Computed values

Compound; Symmetry; System; Functional; Net spin moment of the cell [μB]; Largest spin moment on one atom [μB]
HfGeO4; I41/a; Al substituting for Ge, 25% Al; TPSS; 1; 0.108